compound; space group; system; method; remark; result; measured
Mg5AgSn4; P4/mmm; (110) surface, 9.4 Å film; r2SCAN; doubtful; mean density of states in a window of roughly ±0.2 eV centred on EF 0.373 states/eV per atom; -
A15 V3Ir; -; -; WC; -; mean density of states in a window of roughly ±0.4 eV centred on EF 0.824 states/eV per atom; -
BaHfAs2O8; P-3, #147; Bi on the As site (Bi(As)), doped with 25% bismuth; HSE12; -; "computed largest energy gap near the Fermi level 4.194 eV; computed occupied-unoccupied gap 4.194 eV"; -
Bi3Se4; R-3m, #166; Br on the Se site (Br(Se)) (6-fold site), on 1 of 16 sublattice sites; rVV10; -; substitutional energy 0.0 eV; -
NpH2; Fm-3m; (111) surface, 11.8 Å film; rVV10; not the ground state; electron work function 3.4 eV; -
IrPTe(0 1 0); Pmn21, #31; 9.8 Å thin film; r2SCAN+rVV10; doubtful: it includes the strain energy of another functional's geometry; γ_surf 1.6 J/m^2; -
Ga4Al3AsSb6; P1, #1; neutral As-on-Al antisite defect (As(Al)) (site 1 of 3), pure-element reservoirs, 42-atom supercell; PET-OMat-S (machine-learned potential); -; energy of formation 1.3 eV; -
Ni6SnTeSe(1 0 0); I4mm, #107; 5.6 Å thin film; r2SCAN; doubtful: the cells may differ in a second way, such as a distortion that only some of them made, so their differences needn't come from the stated change; mean density of states in a window of roughly ±0.2 eV centred on EF 0.716 states/eV per atom; -
Na2Li2ZrS3O; Cm, #8; -; r2SCAN; doubtful: the cell and its end members may not have kept one structure; enthalpy of mixing ΔH_mix from the C2/m end members Na2Li2ZrO4 and Na2Li2ZrS4 -2.546 meV/atom; -
MnCdAl4O8; F-43m, #216; -; PBEsol+U+SOC; doubtful: it includes the strain energy of another functional's geometry; enthalpy of mixing ΔH_mix from the Fd-3m end members CdAl2O4 and MnAl2O4 4.571 meV/atom; -
1T-VS2; P-3m1; Ag substituting for V, 1 in 9; HSE06+D3(BJ); -; "mean density of states in a window of roughly ±0.4 eV centred on EF 0.156 states/eV per atom; spin polarization ratio near the Fermi energy 3.60 %; total spin magnetic moment of the cell 6.857 μB; maximum spin magnetic moment on a single atom 1.167 μB"; -
CdI2-type cobalt bromide; -; freestanding sheet, 4L; r2SCAN; -; valence band maximum below the vacuum level 6.6 eV; -
RbKCu2H4; F-43m; -; PBEsol; -; electron effective mass 0.23 m0; -
Co4Ni(0 0 1); Immm, #71; 18.3 Å thin film; PBEsol; -; "mean nearest-neighbour (NN) spacing 2.405 Å; separation of the film's two opposite outermost atomic planes 16.91 Å; minimum nearest-neighbour distance 2.351 Å"; -
Ba8La(1 0 0); I4/mmm, #139; 19.0 Å thin film; PBEsol; -; electron work function 2.4 eV; -
ScAgSn2Se4; P2/m, #10; Co on the Ag site (Co(Ag)), on 1 of 4 sublattice sites; PBEsol+DMFT; -; "maximum dynamically screened moment of a d shell in the paramagnetic state 1.911 μB; largest instantaneous d-shell magnetic moment 1.993 μB"; -
tantalum diboride; I41/amd, #141; -; BEEF-vdW; -; computed electronic band gap 0.0 eV; TaB2 (P6/mmm): band gap 0 eV (metallic, no gap)
Na2BiSbO4; C2, #5; N on the O site (N(O)) (3-fold site), on 1 of 16 sublattice sites; TM; -; computed occupied-unoccupied gap 0.479 eV; -
HfNi2Si3; C2/m, #12; -; r2SCAN; -; "unit-cell parameter a 5.322 Å; b 5.322 Å; c-axis lattice parameter 11.95 Å"; -
K2MgGeS4(1 0 0); C2, #5; 3.5 Å thin film; HSE06; -; valence band maximum below the vacuum level 6.2 eV; -
TiFe4Zn; F-43m; -; PBEsol+DMFT; -; "maximum dynamically screened moment of a d shell in the paramagnetic state 1.161 μB; largest instantaneous d-shell magnetic moment 2.078 μB"; -
InAlGa3P3As2; Cm, #8; -; HSE06; -; enthalpy of mixing ΔH_mix from the Imm2 end members InAl4P3As2 and InGa4P3As2 4.690 meV/atom; -
Ta5W; Cmmm; neutral Ta-on-W antisite, 24-atom cell; TM; -; mean density of states in a window of roughly ±0.4 eV centred on EF 1.161 states/eV per atom; -
Sc2BiSbTe6; P1, #1; Cd on the Sc site (Cd(Sc)) (site 2 of 2), on 1 of 6 sublattice sites; r2SCAN+D3(BJ); -; substitutional energy 3.3 eV; -